| crystal | space group | functional | remark | ρ [g/cm^3] |
|---|---|---|---|---|
| Ba4Au2O | P21/m | DFT-r2SCAN | elastically unstable | 6.04 |
| orthorhombic ReGa5 | Cmce, no. 64 | DFT-r2SCAN | - | 8.25 |
| tetragonal La2RhPt3Ge4 | P-4m2, no. 115 | DFT-r2SCAN | - | 10.9 |
| La3Pt8Bi | R3m | DFT-r2SCAN | - | 15.1 |
| TiWO4 | Cmmm | r2SCAN+U | - | 7.41 |
| tetragonal Sr2CrTaO6 | I4/m, no. 87 | r2SCAN+U | - | 6.82 |
| tetragonal Hf4AlBi2 | I4/mcm, no. 140 | DFT-r2SCAN | - | 11.9 |
| tetragonal LaZrGe | P4/nmm, no. 129 | DFT-r2SCAN | - | 6.45 |
| tetragonal NiPd5S | P4/mmm, no. 123 | DFT-r2SCAN | - | 9.97 |
| tetragonal Cu2GaAsSe4 | I-42m, no. 121 | DFT-r2SCAN | elastically unstable | 5.29 |
| orthorhombic Ba2SrAu | Cmcm, no. 63 | DFT-r2SCAN | - | 5.03 |
| tetragonal Ba2AgCuSe2F2 | P-4m2, no. 115 | DFT-r2SCAN | - | 6.19 |